Calculated properties

| Formula | System | Theory | Remark | Surface stress f along the 4.90 Å cell axis (f > 0 for tension) [N/m] | in-plane surface stress normal to the 4.90 Å lattice vector (positive = tensile) [N/m] | Magnitude of the surface shear stress along the 4.90 Å cell edge [N/m] |
|---|---|---|---|---|---|---|
| a free-standing (010) film of 2 cation layers cut from non-polar orthorhombic (Pbcn) HfO2 | indexed on a 4.9 × 5.7 × 5.2 Å cell, bare | r²SCAN+rVV10 | not checked against measurements | 1.10 | 3.25 | 5.32 |